Q: What does PBEsol give for a neutral Fe vacancy in R-phase BiFeO3 (supercell size: 30 atoms)?
A: The average nearest-neighbor outward relaxation at the defect site is 0.200 angstrom and the maximum atomic displacement in the host lattice is 0.246 angstrom.

Q: What does PBEsol give for a neutral Pt vacancy in L11 PtAg (R-3m) (32-atom cell)?
A: The average nearest-neighbor outward relaxation at the defect site is -0.027 angstrom and the maximum atomic displacement in the host lattice is 0.068 angstrom.

Q: What does PBEsol give for a neutral Cd antisite on the Hg site in ordered Cd0.75Hg0.25Te (Pm) (supercell size: 32 atoms)?
A: The average nearest-neighbor outward relaxation at the defect site is -0.007 angstrom and the maximum atomic displacement in the host lattice is 0.008 angstrom.

Task: estimate the PBE result for a neutral C vacancy (site 3 of 3) in ordered Na0.5Li0.5C (C2) (supercell size: 24 atoms).
Answer: average nearest-neighbor outward relaxation at the defect site -0.213 angstrom and maximum atomic displacement in the host lattice 0.643 angstrom

Q: What does PBEsol give for a neutral Al vacancy (site 2 of 4) in Al4HfZrC5 (R3m) (33-atom cell)?
A: The average nearest-neighbor outward relaxation at the defect site is 0.130 angstrom and the maximum atomic displacement in the host lattice is 0.136 angstrom.

Q: What does PBE+D3(BJ) give for a neutral In vacancy (site 1 of 2) in InTe (R3m) (28-atom supercell at +1.2% (0001) epitaxial strain)?
A: The average nearest-neighbor outward relaxation at the defect site is -0.735 angstrom and the maximum atomic displacement in the host lattice is 1.338 angstrom.

Q: What does PBE give for a neutral N vacancy in Al2NP (R3m) (supercell size: 28 atoms)?
A: The average nearest-neighbor outward relaxation at the defect site is 0.081 angstrom and the maximum atomic displacement in the host lattice is 0.497 angstrom.

Q: What does r2SCAN give for a neutral Hf vacancy in anatase HfO2 (supercell size: 30 atoms)?
A: The average nearest-neighbor outward relaxation at the defect site is 0.190 angstrom and the maximum atomic displacement in the host lattice is 0.273 angstrom.